LAK on r²SCAN geometries gives SiGe (F-43m) with Al on 0.926% of the Si sites (2.2×10²⁰ cm⁻³) (ordered alloy, periodic array of neutral dopants, at the undoped r2SCAN lattice, no spin-orbit coupling) (remark: the same calculation in HSE06 missed its lab check) a theoretical band-gap change ΔEg for jellium hole doping of the pure host to the same carrier concentration of 0.004 eV, a hole optical effective mass (undoped host, same hole concentration, jellium background) of 0.305 m_e and an unscreened intraband plasma energy ħω_p of the undoped host cell charged with an equal number of holes in jellium of 0.991 eV.

DFT-r2SCAN predicts that the point defect P_N in beta-Si3N4 (space group P6_3/m, No. 176) (N site surrounded by 3 Si atoms averaging 1.74 Å away, m_tot(q = -1) = 1 μB, m_tot(q = -2) = 0 μB, q = -2 not in its ground-state configuration) (remark: one charge is never the lowest (negative U); such values missed their lab check) has a lattice relaxation energy in charge state -1, starting from the relaxed structure of charge state -2 of 1.89 eV, an electron–phonon coupling strength (Huang–Rhys factor) in charge state -1, from the geometry of charge state -2 of 39, an effective phonon energy ħΩ in charge state -1, along the -1/-2 configuration coordinate of 45 meV, a lattice relaxation energy in charge state -2, starting from the relaxed structure of charge state -1 of 1.34 eV, an electron–phonon coupling strength (Huang–Rhys factor) in charge state -2, from the geometry of charge state -1 of 24 and an effective phonon energy ħΩ in charge state -2, along the -1/-2 configuration coordinate of 50 meV.

r²SCAN+rVV10 predicts that the band of the bend of SH bonded to Ge (one mode per cell) at the reacting site after the step H2S(g) → SH* + H* (at two bonded surface atoms (bare Ge and bare Ge)) on otherwise H-covered Ge(110) (1.4 nm² cell) (remark: the product may have lower forms) has a band position (harmonic approximation) of 704 1/cm and a harmonic band position after H → D exchange of 513 1/cm.

rev-vdW-DF2 gives the reaction CH2OH* → CH2* + OH* on Hf/N-terminated HfN(100) (remark: the program warned about an electronic state) a transition-state C–O bond length for the bond being broken of 2.03 Å, an imaginary frequency of the transition state (magnitude, rigid slab) of 414 1/cm, a net Bader charge of the adsorbate at the transition state of -0.93 e and a ZPE(TS) − ZPE(reactant state) of -0.10 eV.